Computed values

When an O atom (bonded to 4 In; 3.94 Å from the defect) at an O vacancy (charge +2; the missing O was bonded to 4 In; nearest metals In at 2.2 Å, In at 2.4 Å, In at 2.4 Å, In at 2.7 Å and In at 4.0 Å) in In₂O₃ in the amorphous state is calculated with DFT-r2SCAN (remark: such values missed their lab check; a learned potential made the glass), the ¹⁷O C_Q is -2.37 MHz and the asymmetry ηQ of the quadrupole coupling tensor is 0.10. We ran transition-state theory on optB88-vdW//r2SCAN+rVV10 on the reaction N-H* + Mo(MeCp)(CO)2(NO) → N-Mo(CO)2(NO)* + MeCpH (Mo(MeCp)(CO)2(NO) = dicarbonyl(methylcyclopentadienyl)(nitrosyl)molybdenum) at a full inhibitor layer of acetylacetone (enol) (bound by Hacac + NH2* → C5H7O2* + NH3; 3.4 per nm²), less one molecule per cell, on a-Si₃N₄ surface bearing 4.3 NH₂ groups and 4.3 NH groups per nm² (1.16 nm² slab cell, gas phase at 10 Pa) (remark: not checked against measurements; an unconfirmed saddle; its edge-sharing tetrahedra may be unusually reactive; one patch of a glass that a learned potential made; the slab has a lower form; with estimated vibrations) and found that its log10(k/s⁻¹) from the adsorbed state at 250 °C is -11.3. We ran optB88-vdW//rev-vdW-DF2 on CH₃CH* → CH₃* + CH* on Si-terminated Mo₃Si(110) (remark: the same calculation in rev-vdW-DF2 missed its lab check) and found that its activation barrier relative to the adsorbed reactant is 1.35 eV. We ran rev-vdW-DF2 on Ru(101̄1) with adsorbed CO₂ and found that its nearest surface Ru distance from adsorbate O is 2.13 Å, its nearest surface Ru distance from adsorbate C is 2.02 Å and its length of the longest O-C bond within the adsorbed species is 1.36 Å. We ran LC-ωPBE-D3(BJ)/SMD//B3LYP-D4 with no outer waters on the equilibrium in water between reactants [MoO₂(O₂)(OH)]⁻ + H₂O₂ and products [MoO(O₂)₂(OH)]⁻ + H₂O (ligand, in any protonation state: peroxide) (remark: not checked against measurements, and ωB97M-V/SMD's mean absolute error on binding constants is 8.1 log units) and found that its logarithm of the equilibrium constant (log_10 K) at 25 °C is 4.6. We ran RPBE + Boltzmann transport on TiAl3-type Pd₃Ta (remark: the same calculation in r2SCAN missed its lab check) and found that its a-axis phonon-limited resistivity at 295 K is 9.69 μΩ-cm, its electron-phonon resistivity at 295 K along [001] is 14.1 μΩ-cm and its directionally averaged electron-phonon resistivity at 295 K is 10.8 μΩ-cm. When the etch step (*Si)(*SiH)2SiF + HCl(g) → (*SiH)2SiClF + *SiH (HCl breaking the Si-Si back bond) on Si(110) with a single hydrogen atom chemisorbed on each first-layer silicon atom (simulation box with 1.25 nm² in-plane area) is calculated with RPBE//r2SCAN+rVV10 (remark: not checked against measurements), the reactant adsorption energy (negative if bound) is -0.01 eV and the energy of the product state with respect to the non-interacting reactants is -0.18 eV. When tetrakis(tert-butoxo)hafnium adsorbed on a full inhibitor layer of butylphosphonic acid (bound by BuPO3H2 + OH* → PC4H10O3* + H2O; 3.3 per nm²), less one molecule per cell, on amorphous HfO₂ surface bearing 6.7 OH groups per nm² (1.19 nm² slab cell, gas phase at 10 Pa) is calculated with transition-state theory on rev-vdW-DF2//r2SCAN+rVV10 (remark: not checked against measurements; crowded by its periodic images; one patch of a glass that a learned potential made; with estimated vibrations), the log10 of the fractional coverage of physisorbed or chemisorbed intact molecules in equilibrium with the gas at 250 °C, not counting reactions is -7.6. When C at the N position adjacent to interstitial H in aluminum nitride (AlN) (charge -1, spin 1/2, about Cs symmetry, nucleus: Al with 4 N at 1.90 to 1.93 Å and 1 H at 2.10 Å, 2.1 Å from the atom with the most spin, mean of 2 alike) is calculated with r2SCAN on HSE06 geometries (remark: this charge is never the stable one; the isotropic part lacks core polarization), the isotropic hyperfine parameter a for ²⁷Al is -11.8 MHz and the ²⁷Al anisotropic hyperfine constant b (A∥ = a + 2b) is 3.25 MHz. We ran HSE06 (relaxed in HSE06) on O interstitial in amorphous In-Ga-Zn-O (In:Ga:Zn = 4:2:3) (at a site where it rests at charge 0 as a peroxide ion, with O bonded to Zn at 1.91 Å, Zn at 2.05 Å, and O bonded to In at 2.13 Å, In at 2.28 Å, In at 2.52 Å, Fermi level at the conduction band minimum, against ½O2) (remark: a learned potential made the glass; not checked against measurements, and a related check on crystals missed; one site in one model) and found that its formation energy of the defect in the 0 charge state is 0.70 eV, its formation energy of the defect in the -1 charge state is 1.15 eV and its formation energy of the defect in the -2 charge state is 0.07 eV. When wz-GaN:Be,Sn with 4.17% Be and 4.17% Sn as percentages of all cation sites (fully relaxed Ga₄₄Be₂Sn₂N₄₈ supercell, one special quasi-random structure) is calculated with DFT-PBEsol (remark: not checked against measurements), the κ⊥ (static, perpendicular to c, fixed strain) is 10.37 and the c-axis static dielectric constant, strain-clamped is 11.49. When the gas-phase dissociative electron attachment e⁻ + WF5(OtBu) → WF4(OtBu) + F⁻ is calculated with B2GP-PLYP-D3(BJ)//ωB97X-D3(BJ) (remark: not checked against measurements), the thermochemical onset at 0 K is 1.77 eV. We ran scalar-relativistic Hartree-Fock on an isolated pair of neutral Ar and La atoms (lowest electronic state found, relative to the separate atoms) (remark: not checked against measurements) and found that its interaction energy ΔE_int at 2 Å is 7.194 eV, its interaction energy ΔE_int at 2.2 Å is 3.863 eV, its interaction energy ΔE_int at 2.4 Å is 2.102 eV, its interaction energy ΔE_int at 2.6 Å is 1.133 eV, its interaction energy ΔE_int at 2.8 Å is 0.641 eV and its interaction energy ΔE_int at 3 Å is 0.391 eV. We ran r2SCAN + T-matrix and Boltzmann transport on interstitial H in gallium(III) nitride (GaN) (defects of charge -1 at 1×10²⁰ cm⁻³, no scattering by free electrons or holes, mean over crystal directions) (remark: this method missed its lab check on dopants that give free carriers; the defect's scattering is probably a little low) and found that its κ_lat at 300 K with boundary scattering (L = 20 nm) is 18.1 W/(m·K), its κ_lat at 300 K with boundary scattering (L = 100 nm) is 44.3 W/(m·K) and its κ_lat at 300 K with boundary scattering (L = 1000 nm) is 92.3 W/(m·K). We ran LAK on r2SCAN geometries on an O atom (neighbours Ga at 1.84 Å (which has 3 O), Ga at 1.89 Å (4 O), Ga at 2.04 Å (6 O); 2.95 Å from the defect) at an O vacancy holding one H (charge +1; as H on metal; the missing O was bonded to 1 In and 2 Ga; nearest metals Ga at 1.7 Å, In at 2.0 Å, Ga at 2.8 Å, Ga at 2.9 Å and Ga at 3.3 Å) in amorphous In-Ga-Zn-O (In:Ga:Zn = 2:3:1) (remark: such values missed their lab check; a learned potential made the glass) and found that its ¹⁷O C_Q is 5.09 MHz and its asymmetry ηQ of the quadrupole coupling tensor is 0.29. We ran PBEsol ΔSCF on r2SCAN+rVV10 geometries on a C atom (in CF2; bonded to 2 F, and to Si and Co of the surface) of reacted CF3 (split into CF2 (on Co and Si) and F (on Si)) on bare CoSi2(111), ending in a Si-Co-Si trilayer (coverage 0.91 per nm²) (remark: its lab check passed, but had no case like this; other products may be lower) and found that its binding energy Eb of the carbon 1s level with respect to the Fermi energy after calibration to one experimental line is 286.74 eV. We ran HSE06-D3(BJ)//r2SCAN+rVV10 on the etch step (*Ge)(*GeH)(*Si)Si(OH) + HF(g) → (*Ge)(*Si)SiF(OH) + *GeH2 (HF breaking the Si-Ge dimer bond) on Si₀.₅Ge₀.₅(100) fully covered by OH–Si–Ge–H dimers, with the adsorbates on alternating sides of the row (initial coordination shell of Si: O at 1.66 Å, Si at 2.36 Å, two Ge at 2.40 and 2.46 Å, rupture of the 2.46 Å bond, supercell area 1.22 nm²) (remark: not checked against measurements; one random arrangement of the alloy) and found that its reactant adsorption energy (negative if bound) is -0.60 eV and its energy of the product state with respect to the non-interacting reactants is -1.33 eV. When an isolated pair of neutral Mn and Kr atoms (lowest electronic state found, relative to the separate atoms) is calculated with scalar-relativistic MP2 (remark: not checked against measurements), the interaction energy ΔE_int at 2.6 Å is 0.699 eV, the interaction energy ΔE_int at 2.8 Å is 0.427 eV, the interaction energy ΔE_int at 3 Å is 0.254 eV, the interaction energy ΔE_int at 3.25 Å is 0.123 eV, the interaction energy ΔE_int at 3.5 Å is 0.050 eV and the interaction energy ΔE_int at 3.75 Å is 0.012 eV. When Pca2₁ Hf₀.₅Zr₀.₅O₂ with 3.12% Sr on cation sites, compensated by vacancies on 1.56% of O sites ((001) film, +3% biaxial strain, one Zr₁₆Hf₁₅SrO₆₃ SQS) is calculated with DFT-PBEsol (remark: not checked against measurements), the lattice constant a is 5.410 Å, the b is 5.191 Å and the c-axis lattice parameter is 4.997 Å. When La doping on the Al site in an amorphous Al₂O₃ capacitor stack with Mo(110) electrodes on both sides (interface 1, a-Al₂O₃ side, 8.5 Å from the electrode's surface plane, site bonded to 4 O, 8.9×10¹³ /cm²) is calculated with DFT-HSE06 (remark: one site in one model), the q at EF of the electrode is 0.00 e, the number of electrons transferred from the defect to the electrode (Bader) is 0.14, the shortest bond length of the La atom, to O is 2.24 Å and the Bader charge of the La atom is 2.26 e. We ran PW6B95-D3(BJ)//ωB97X-D3(BJ) on the gas-phase ligand exchange WO2Cl2 + BH3 → WH(O)2Cl + BH2Cl (remark: not checked against measurements) and found that its ΔH_rxn at 298 K is 28.4 kJ mol⁻¹. We ran DFT-r2SCAN on an O atom (bonded to 1 In and 3 Ga; to 1 In and 2 Ga without the defect; 2.91 Å from the defect) at interstitial H (charge -1; as a hydroxyl; nearest metals Ga at 2.5 Å, Ga at 2.5 Å, Ga at 2.5 Å, In at 2.5 Å and Ga at 3.1 Å) in In-Ga-O in the amorphous phase (In:Ga at. ratio 1:1) (remark: not checked against measurements; a learned potential made the glass; metals trap two of the electrons, and in HSE06 such forms are almost never as stable as charge +1; includes a lasting rearrangement of the glass; without the cell's charged background, about 0.2 eV higher per unit of positive charge; with the core hole its sign may differ) and found that its O 1s XPS binding energy shift (initial-state approximation) referenced to the mean of all O sites in the defect-free film is 0.12 eV and its initial-state chemical shift of the O 1s XPS binding energy from the same atom's defect-free value is -0.14 eV. We ran DFT-r2SCAN on an In atom (bonded to 6 O; 3.62 Å from the defect) at interstitial H (charge -1; as H on metal; nearest metals Zn at 1.7 Å, In at 1.8 Å, Zn at 2.6 Å, Zn at 3.1 Å and Ga at 3.2 Å) in amorphous In-Ga-Zn oxide (In:Ga:Zn = 5:1:3) (remark: not checked against measurements; a learned potential made the glass; usually not the lowest form at this charge; without the cell's charged background, about 0.2 eV higher per unit of positive charge; with the core hole its sign may differ) and found that its In 1s XPS binding energy shift (initial-state approximation) referenced to the mean of all In sites in the defect-free film is -0.45 eV and its initial-state chemical shift of the In 1s XPS binding energy from the same atom's defect-free value is -0.17 eV. When a C atom (bonded to 3 H and C; one of 4 alike) of intact adsorbed Zr(NEtMe)4 on bare (0001) surface of α-Al₂O₃ (surface coverage 0.73 nm⁻²) is calculated with r2SCAN ΔSCF on r2SCAN+rVV10 geometries (remark: not checked against measurements), the core-level C 1s binding-energy shift (relative to C bonded to 3 H and C in gaseous Zr(NEtMe)4) is -0.18 eV, the initial-state part of the C 1s shift (relative to C bonded to 3 H and C in gaseous Zr(NEtMe)4) is 0.63 eV and the final-state (screening) part of the C 1s shift (relative to C bonded to 3 H and C in gaseous Zr(NEtMe)4) is -0.81 eV. When a kink in the step along [011] on the (100) surface of Ni in Fm-3m (unreconstructed, from the vicinal (11 -2 1) surface with kinks 7.3 Å apart and terraces 9.0 Å wide) is calculated with DFT-PBEsol, the drop in kink creation energy on geometry optimisation is 19 meV and the number of extra broken bonds per kink relative to the straight step (2.94 Å cutoff) is 1. We ran r2SCAN+rVV10 on rescaled rev-vdW-DF2 geometries on a layer of atomic F on the Ni/Si-terminated NiSi(111) surface (axes b < a < c, 10.4 F atoms/nm²) (remark: the same calculation in rev-vdW-DF2 missed its lab check on pure metals; metastable, as a structure with a displaced host atom lies lower) and found that its mean adsorption energy per F atom (F taken from gaseous HF minus ½ H2, negative if exothermic) is -1.36 eV. We ran r2SCAN+rVV10 on SiH4 adsorbed on amorphous Ta2O5 with 4.7 OH per nm² (coverage 0.79 per nm², intact) (remark: not checked against measurements; one small patch, and a learned potential made the glass; the surface is metastable, as it has a lower form) and found that its E_ads (negative for stable adsorption) is -0.38 eV. When an In atom (bonded to 5 O; 2.77 Å from the defect) at interstitial H (charge +1; as a hydroxyl; nearest metals Zn at 2.2 Å, Zn at 2.5 Å, In at 2.6 Å, In at 2.8 Å and In at 2.8 Å) in amorphous In-Ga-Zn-O (In:Ga:Zn = 1:1:2) is calculated with DFT-r2SCAN (remark: such values missed their lab check, which had only other elements; a learned potential made the glass), the ¹¹⁵In quadrupolar coupling constant C_Q is -288 MHz and the asymmetry ηQ of the quadrupole coupling tensor is 0.32. When gaseous GeCl3(O2CH)⁻ (doublet, anion of: trichloro(formato)germane) is calculated with ωB97X-D3(BJ), the ZPE is 0.735 eV, the lowest harmonic frequency is 73 cm^-1 and the maximum harmonic vibrational wavenumber is 2996 cm^-1. When gaseous cyclo[C(CH(CH3)2)CH2CH2C(CH3)CHCH] (10 Pa in 100 Pa N₂) is calculated with unimolecular rate theory on r2SCAN-D4//PBE0-D3(BJ) (remark: the same calculation in ωB97M-V missed its lab check on main-group rates; faster routes may be missing), the lg(k_upper / s⁻¹) at 100 °C, one-step unimolecular decomposition, sum over channels is -13.6, the lg(k_upper / s⁻¹) at 200 °C, one-step unimolecular decomposition, sum over channels is -6.6, the lg(k_upper / s⁻¹) at 300 °C, one-step unimolecular decomposition, sum over channels is -2.1, the lg(k_upper / s⁻¹) at 400 °C, one-step unimolecular decomposition, sum over channels is 1.1 and the temperature at which the upper bound on the total single-step unimolecular decomposition rate constant reaches 0.01 s⁻¹ is 300 °C. When the Cl-for-O substitution in amorphous In-Ga oxide with 2 In to every 1 Ga (O site, original bond lengths Ga–O 1.85 Å, In–O 2.17 Å, In–O 2.18 Å, Ga–O 2.23 Å) is calculated with DFT-r2SCAN (remark: a learned potential made the glass; not checked against measurements; one site in one model; in a larger cell the conduction band may take its electrons), the transition level ε(+/-) measured down from the CBM is -0.99 eV. We ran DFT-HSE06 on Nb- and N-doped o-HfO₂ (Pca2₁), Nb on 12.5% of cation sites and N on 6.25% of anion sites (zero stress, single Hf₂₈Nb₄O₆₀N₄ SQS, single domain, axis 1 ∥ long axis, axis 3 ∥ P (fluorite reference)) (remark: not checked against measurements) and found that its stress-form piezoelectric constant (e33) is -1.17 C m⁻², its stress-form piezoelectric constant (e31) is -2.28 C m⁻², its stress-form piezoelectric constant (e32) is -1.55 C m⁻², its stress-form piezoelectric constant (e15) is -0.46 C m⁻² and its stress-form piezoelectric constant (e24) is 0.60 C m⁻².